Crystal & Symmetry & System & Method & Surface energy [J/m²] \\
\hline
cadmium zinc oxide (CdZnO2) & Pmc2_1 & (010) surface plane, 18.2-Å-thick slab & LDA & 1.15 \\